{"formula": "gadolinium-doped tetragonal Hf0.5Zr0.5O2 (space group P42/nmc) with Gd on 6.25% of its cation sites and compensating vacancies on 1.56% of its O sites", "case": "epitaxially strained to the (111) plane of the polar phase at -1% biaxial strain, in its own lowest-energy orientation, single Hf15Zr15Gd2O63 SQS", "xc": "r2SCAN+rVV10", "crystal volume per cation-sublattice site [Å^3]": 33.57, "mean in-plane stress (tensile positive) [GPa]": -0.9}
{"formula": "(101) surface of α-cristobalite SiO2 with 4.9 Q³ silanols/nm²", "case": "band of the umbrella of CH3 bonded to N (2 modes per cell) at the reacting site after the step O-Hf(C5H5)(NMe2)2* → O-HfH(C5H5)(NMe2)* + MeN=CH2 (earlier: HfCp(NMe2)3 binds at O-H and loses NMe2 as HNMe2), cell covering 1.6 square nanometres", "xc": "rev-vdW-DF2", "remark": "not checked against measurements; the product may have lower forms", "surface-normal component of the infrared intensity per cell [km/mol]": 0.7}